tetragonal Ga4 Ni1 Sr2 Zn3 (No. 115) by r2SCAN => free-carrier plasma frequency 5.25 eV, r.m.s. Fermi speed 6.69 ×10⁵ m/s, figure of merit ρ$_{0λ}$ 12.6 ×10⁻¹⁶ Ω m², lowest plasma frequency ω$_p$ 3.65 eV, max. plasma freq. 5.89 eV, resistivity–mean free path product along the best axis 9.92 ×10⁻¹⁶ Ω m²
tetragonal Mg1 Mn2 Ni9 (No. 123) by r2SCAN => free-carrier plasma frequency 4.38 eV, r.m.s. Fermi speed 3.89 ×10⁵ m/s, figure of merit ρ$_{0λ}$ 11.6 ×10⁻¹⁶ Ω m², lowest plasma frequency ω$_p$ 4.25 eV, max. plasma freq. 4.44 eV, resistivity–mean free path product along the best axis 10.7 ×10⁻¹⁶ Ω m²
tetragonal Nb14 Sn1 Ti1 (No. 123) by r2SCAN => free-carrier plasma frequency 4.96 eV, r.m.s. Fermi speed 3.83 ×10⁵ m/s, figure of merit ρ$_{0λ}$ 8.19 ×10⁻¹⁶ Ω m², lowest plasma frequency ω$_p$ 4.94 eV, max. plasma freq. 5.01 eV, resistivity–mean free path product along the best axis 8.04 ×10⁻¹⁶ Ω m²
LaMg2Ir2 (I4/mmm) by r2SCAN => free-carrier plasma frequency 3.93 eV, r.m.s. Fermi speed 5.59 ×10⁵ m/s, figure of merit ρ$_{0λ}$ 18.8 ×10⁻¹⁶ Ω m², lowest plasma frequency ω$_p$ 2.77 eV, max. plasma freq. 5.56 eV, resistivity–mean free path product along the best axis 9.31 ×10⁻¹⁶ Ω m²